A vacancy of Ge next to a vacancy of O in rutile GeO2 (space group P42/mnm) (charge -1, spin 1/2, about Cs symmetry, nucleus: Ge with 6 O at 1.74 to 1.96 Å, 1.91 Å from the atom with the most spin) was studied in hybrid DFT (HSE06) (remark: the isotropic part lacks core polarization), where its isotropic ⁷³Ge hyperfine constant equals 10.3 MHz and its ⁷³Ge axial hyperfine parameter b (defined by A∥ = a + 2b) equals 0.34 MHz.
Intact adsorbed ZrBr4 on (0001)-oriented α-Al2O3 with its surface hydroxylated to 15.3 bridging OH per nm² (surface concentration Γ = 0.73 nm⁻²) was studied in r2SCAN on r2SCAN+rVV10 geometries, where its adsorbate-induced VL shift vs. the surface before adsorption equals 2.05 eV.
Within optB88-vdW//rev-vdW-DF2, the splitting of Ti(CH3)F3* into TiF3* and CH3* on the Al3Ti(110) surface with aluminum as the outermost layer (remark: this method puts whole depositions too far uphill) is found to have a surface reaction energy ΔE, each adsorbate in its own cell of 0.60 eV.
gaseous GeMe(NH2) (name: amido(methyl)germanium) was studied in binary-encounter-Bethe (BEB) theory on Hartree-Fock orbitals with an ωB97M-V threshold (remark: not checked against measurements), where its total electron-impact ionization cross section at 70 eV equals 9.33 Å², its total electron-impact ionization cross section at 100 eV equals 8.86 Å², its total electron-impact ionization cross section at 200 eV equals 6.79 Å², its total electron-impact ionization cross section at 500 eV equals 3.88 Å² and its total electron-impact ionization cross section at 1000 eV equals 2.32 Å².
the pre-reaction complex of the gas-phase silylation IrCl3 + Si2H6 → Ir(SiH3)Cl2 + SiH3Cl (triplet electronic state) was studied in ωB97X-D3(BJ), where its total spin population on the atoms of the first reactant equals 1.63.
Within rev-vdW-DF2, an adatom of H on free-standing monolayer 1T-SnSe2 (remark: depends on the cell's size; not checked against measurements) is found to have a formation enthalpy of the neutral defect with respect to H2(g) of 0.44 eV.
Within r2SCAN+rVV10//rev-vdW-DF2, the reaction SiBr3I* → SiBr2I* + Br* on Si-terminated NbSi2(10-12) (remark: the same calculation in rev-vdW-DF2 missed its lab check; only an estimate, as no saddle converged) is found to have an activation barrier relative to the adsorbed reactant of 0.43 eV and a transition-state energy relative to the gas-phase reactant of -0.22 eV.
Mo-O cleavage by aqueous HO2⁻ (O-O bond preserved) in a MoO2(OH)-OMoO2OH cluster representing MoO3 (3 additional explicit waters, etchant concentration 1 mol/L, via initial coordination of the entering group to the metal) was studied in ωB97M-V/SMD//B3LYP-D4 (remark: this method missed its lab check; the vibrations don't confirm a saddle; the metal has fewer neighbors than in many solids, so may react far more easily than its film; the metal may hold too few waters; ωB97M-V's barriers on metals are below measured ones; forms with a further bridge, which can be much lower, were left out), where its ΔG‡ component at 25 °C from the electronic energy in vacuum equals 81.6 kJ mol⁻¹, its continuum solvation correction ΔΔG_solv to the free-energy barrier at 25 °C equals -21.6 kJ mol⁻¹, its zero-point component ΔE_ZPE of the Gibbs activation energy at 25 °C equals -10.3 kJ mol⁻¹, its thermal enthalpy component of the free energy barrier at 25 °C equals -0.1 kJ mol⁻¹ and its entropy term (-TΔS) of the free energy barrier at 25 °C equals 0.2 kJ mol⁻¹.
the gas-phase dissociative electron attachment e⁻ + MoCl5(SMe2) → MoCl4(SMe2) + Cl⁻ was studied in r2SCAN-D4//ωB97X-D3(BJ) (remark: not checked against measurements), where its thermodynamic threshold (T = 0 K) equals -1.57 eV.
Within ωB97M-V//ωB97X-D3(BJ), gaseous S(O)H⁺ (cation of: hydridooxosulfur) is found to have a lowest-energy spin multiplicity of 1.
Within DFT (r2SCAN), the 10 O atoms (those within 4 Å of the defect) at interstitial H (charge -1; as H on metal; nearest metals Ga at 1.6 Å, Zn at 2.1 Å, Zn at 3.0 Å, In at 3.2 Å and Zn at 3.3 Å) in amorphous indium gallium zinc oxide with an atomic ratio of In:Ga:Zn = 1:1:2 (remark: not checked against measurements; a learned potential made the glass; usually not the lowest form at this charge; includes a lasting rearrangement of the glass; without the cell's charged background, about 0.2 eV higher per unit of positive charge) is found to have an initial-state ⟨E_B(defect) − E_B(no defect)⟩ for the O 1s level of the same atoms of 0.05 eV.
The reaction Si2H6(g) → Si2H5* + H* (dissociative adsorption) at the two atoms of one dimer (bare Si and bare Si) on clean Si(001)-(2×1) with one Sn atom in the nearest equivalent top-layer site not bonded to the reaction site (cell cross-section 2.36 nm² parallel to the surface) was studied in r2SCAN+rVV10, where its zero-point vibrational contribution to the activation energy out of the adsorbed precursor state equals -0.02 eV, its ZPE correction to the apparent activation barrier, measured from the separated reactants equals 0.00 eV, its zero-point correction to E_ads before reaction equals 0.02 eV and its zero-point vibrational contribution to the energy of reaction, with the separated reactants as the zero of energy and the product as the final state equals 0.04 eV.
Within r2SCAN on HSE06 geometries, a Si monovacancy complexed with O replacing C in 3C-SiC (3C polytype, charge 0, spin 1, about C3v symmetry, nucleus: C with 4 Si at 1.88 to 1.91 Å, 2.98 Å from the atom with the most spin, mean of 6 alike) (remark: in a test radical the isotropic part was over 25% off the all-electron value) is found to have an A_iso(¹³C) of 7.56 MHz and an anisotropic ¹³C HFC A_aniso (A∥ = A_iso + 2A_aniso) of 1.81 MHz.
Within r2SCAN + Boltzmann transport with a constant mean free path, Cr3Si-type Nb3Rh (structure optimized with r2SCAN) (remark: this method missed its lab check; the bands' parts of the mean Hall coefficient nearly cancel, so unequal scattering could change even its sign) is found to have a single-band carrier concentration at 295 K from the absolute value of the mean R_H of 10.3 ×10²² cm⁻³ and a Hall mobility at 295 K divided by the mean free path in nm of 0.411 cm2/V·s.
Within harmonic transition-state theory on rev-vdW-DF2, the reaction CH3C(O)CHC(CH2)O* + O* → CH2C(O)CHC(CH2)O* + OH* on the Ru(0001) surface (remark: this method missed its lab check on barriers; the barrier may be too low, as DFT didn't follow the whole path) is found to have a log10 of the forward rate coefficient in s⁻¹ per surface site at 200 °C, for unit coverages of the reactants of 0.9, a log10 of the forward rate coefficient in s⁻¹ per surface site at 300 °C, for unit coverages of the reactants of 3.0, a log10 of the forward rate coefficient in s⁻¹ per surface site at 400 °C, for unit coverages of the reactants of 4.4 and a base-10 logarithm of the per-site reverse rate constant in s⁻¹ at 300 °C and unit coverages of 4.2.
Within DD-PBE0 on r2SCAN geometries, an extra Zn atom in fluorosilicate glass (SiOF) with 7% F (charge 0, mean over cells) (remark: not checked against measurements; the glass is a bond-switching model) is found to have a diffusion barrier for 10 Å of travel starting at the global-minimum site of 1.27 eV.
the polar Pca2₁ phase of Hf0.5Zr0.5O2 with 6.25 cat.% Lu and 6.25 cat.% Ta (fully relaxed, single Hf14Zr14Lu2Ta2O64 SQS) was studied in hybrid DFT (HSE06) (remark: not checked against measurements), where its isotropic aggregate bulk modulus, (K_V + K_R)/2 equals 210 GPa and its Hill-averaged shear modulus equals 111 GPa.
The reaction [C6H5N]H* + SiH3(NiPr2) → [C6H5N]SiH3* + HNiPr2 (SiH3(NiPr2) = (diisopropylamino)silane) at a full inhibitor layer of aniline (bound by aniline → C6H6N* + ½ H2; 5.4 per nm²), less one molecule per cell, on Cu (111), bare (cell footprint 1.48 nm²) was studied in r2SCAN+rVV10 (remark: an unconfirmed saddle; other bonds change too), where its q_Bader of the reacting H atom at the transition state equals 0.45 e and its q_Bader of the reacting Si atom at the transition state equals 2.94 e.
Co replacing Al in wurtzite AlN (space group P63mc) (neutral charge state, spin moment 4 μ_B, orientationally averaged) was studied in r2SCAN + T-matrix and Boltzmann transport (remark: this method missed its lab check; leaves out scattering by the defect's spin or reorientation), where its lattice thermal conductivity (LTC) with 1 × 10^17 defects/cm^3 at T = 300 K equals 344 W/m-K, its phonon thermal conductivity at 300 K and a defect density of 1 × 10¹⁸ cm⁻³ equals 337 W/m-K, its κ_ph (T = 300 K, n_def = 1 × 10¹⁹ cm⁻³) equals 293 W/m-K, its κ_ph (T = 300 K, N_def = 1 × 10²⁰ cm⁻³) equals 174 W/m-K and its k_L (300 K, defect conc. 1e21 cm⁻³) equals 68.7 W/m-K.
B2 ScRu (space group Pm-3m) (r2SCAN structure) was studied in hybrid DFT (HSE06), where its areal ballistic conductance for transport normal to the (001) plane equals 0.916 ×10¹⁵ S/m², its areal ballistic conductance for transport normal to the (110) plane equals 1.05 ×10¹⁵ S/m² and its areal ballistic conductance for transport normal to the (111) plane equals 1.10 ×10¹⁵ S/m².
Within ωB97M-V/SMD//B3LYP-D4, the breaking of the In-As bond in a cluster model of InAs, InCl2(H2O)-AsH2, on reaction with HF in the aqueous phase (3 additional explicit waters, etchant concentration 1 mol/L, via initial coordination of the entering group to the metal) (remark: this method missed its lab check; the metal has fewer neighbors than in many solids, so may react far more easily than its film; the metal may hold too few waters; ωB97M-V's barriers on metals are below measured ones) is found to have a ΔG‡ component at 25 °C from the electronic energy in vacuum of 15.1 kJ mol⁻¹, a continuum solvation correction ΔΔG_solv to the free-energy barrier at 25 °C of 4.5 kJ mol⁻¹, a zero-point component ΔE_ZPE of the Gibbs activation energy at 25 °C of -3.1 kJ mol⁻¹, a thermal enthalpy component of the free energy barrier at 25 °C of 0.4 kJ mol⁻¹ and an entropy term (-TΔS) of the free energy barrier at 25 °C of 52.2 kJ mol⁻¹.
the gas-phase dissociative ionization e⁻ + CaMe → Ca + CH3⁺ + 2 e⁻ was studied in r2SCAN-D4//ωB97X-D3(BJ) (remark: not checked against measurements), where its thermodynamic threshold (T = 0 K) equals 11.84 eV.
the gas-phase ion-pair formation e⁻ + RuMe(CO) → Ru(CO)⁺ + CH3⁻ + e⁻ was studied in ωB97M-V//ωB97X-D3(BJ) (remark: not checked against measurements), where its thermodynamic threshold (T = 0 K) equals 9.63 eV.
A surface Ru atom (bonded to H, 6 Al and 4 Ru; level with the adsorbate-free surface's top heavy atom; one of 2 alike) beside reacted SiH3Cl (split into SiH (on Ru), 2 × H (on Ru) and Cl (on Al and Ru)) on bare RuAl(110) surface (surface concentration Γ = 1.00 nm⁻²) was studied in r2SCAN ΔSCF on r2SCAN+rVV10 geometries (remark: its lab check passed, but had no case like this; its calibration, in a metal, may not carry over; other products may be lower), where its Ru 3d5/2 core-level binding energy relative to E_F (calibrated against one experimental peak) equals 278.61 eV.
a wurtzite-phase Al0.67Sc0.33N(0001) layer between two platinum (111) contacts held at the same potential (8 cation planes thick, ordered alloy with zigzag chains of the rarer cation, fcc Pt strained to fit the film, abrupt single-domain model, with 1/3 N added for each outermost cation at its top interface) was studied in TASK on r2SCAN+rVV10 geometries (remark: not checked against measurements; such voltages were far off in lab checks, mostly with the wrong sign), where its built-in potential at zero displacement field (top minus bottom electron barrier) equals 0.25 V.
Interstitial F next to interstitial H in monoclinic ZrO2 (space group P21/c) (charge -1, spin 1/2, about C1 symmetry, nucleus: O with 4 Zr at 2.15 to 2.28 Å, 2.17 Å from the atom with the most spin) was studied in hybrid DFT (HSE06) (remark: this charge is never the stable one), where its oxygen-17 hyperfine interaction tensor eigenvalue closest to zero equals 5.92 MHz, its ¹⁷O principal hyperfine coupling constant (middle by magnitude) equals 8.14 MHz, its largest-magnitude principal value of the ¹⁷O hyperfine tensor equals -11.6 MHz and its A_iso^core(¹⁷O) equals 3.02 MHz.
Mg replacing Ga in zinc-blende GaP (space group F-43m) (-1 charge state, 1 × 10²⁰ defects per cm³, excluding phonon scattering by free carriers) was studied in HSE06 (partly with r2SCAN force constants) + T-matrix and Boltzmann transport (remark: the same calculation in r2SCAN missed its lab check on dopants that give free carriers; the defect's scattering is probably a little low), where its mean phonon scattering rate at 0.5 THz due solely to defect-induced IFC changes equals 0.0079 ns⁻¹, its mean phonon scattering rate at 1 THz due solely to defect-induced IFC changes equals 0.14 ns⁻¹, its mean phonon scattering rate at 1.5 THz due solely to defect-induced IFC changes equals 0.93 ns⁻¹, its mean phonon scattering rate at 2 THz due solely to defect-induced IFC changes equals 6.3 ns⁻¹ and its mean phonon scattering rate at 3 THz due solely to defect-induced IFC changes equals 56 ns⁻¹.
Within PBEsol ΔSCF on r2SCAN+rVV10 geometries, a C atom (in C8H11O2Si; bonded to 3 H and O; one of 2 alike) of the adsorbed product of the step Si-H* + SiPh(OMe)3 → Si-SiPh(OMe)2* + MeOH on hydrogen-passivated Si(100)-2×1 surface with a single H on every dimer atom (surface concentration Γ = 0.85 nm⁻²) (remark: not checked against measurements; the product may have lower forms) is found to have a core-level C 1s binding-energy shift (relative to C bonded to 3 H and O in gaseous SiPh(OMe)3) of -1.05 eV.
Cl_i defect in amorphous In-Ga oxide, cation ratio In:Ga = 1:5 (where at charge -1 it settles as chloride, Cl forming a 2.38 Å bond to Ga and a 2.70 Å bond to In, Fermi level at the bottom of the conduction band, ½Cl2 as the reference state) was studied in hybrid DFT (HSE06) (remark: a learned potential made the glass; not checked against measurements; one site in one model), where its energy of formation for charge state -1 equals -0.59 eV.
An O atom (bonded to 2 In and 1 Ga at 1.84 to 2.26 Å) in amorphous In-Ga-Zn oxide (In:Ga:Zn = 2:2:1) (defect-free, quenched sample 3) was studied in DFT (r2SCAN) (remark: such values missed their lab check; a learned potential made the glass), where its oxygen-17 quadrupolar coupling C_Q equals 4.61 MHz and its asymmetry parameter η of the electric field gradient tensor equals 0.39.
the reaction CH2NH2* → CH2* + NH2* on Rh(111) was studied in r2SCAN+rVV10//rev-vdW-DF2 (remark: the same calculation in rev-vdW-DF2 missed its lab check; the slab's lower magnetic state isn't used), where its activation barrier relative to the adsorbed reactant equals 1.53 eV.
Within LAK on r2SCAN geometries, an In atom (bonded to 6 O at 2.12 to 2.37 Å) in non-crystalline In2O3 (quenched sample no. 1, free of defects) (remark: such values missed their lab check, which had only other elements; a learned potential made the glass) is found to have a ¹¹⁵In quadrupolar coupling constant C_Q of -156 MHz.